In the lab, ScSi (Cmcm) shows a resistivity of 30 μΩ cm (293 K). phonons alone in r²SCAN, at 300 K predicts that CrB-type ScSi (spin-orbit: if heavy) has a phonon-limited resistivity at 300 K of 17.71 μΩ cm and a mean free path of electrons at 300 K in r2SCAN, with any correction for spin-orbit coupling of 9.3 nm.
r2SCAN meta-GGA gives the (100) surface of Ge3P4 (I-42m) a surface energy of 0.7 J/m2.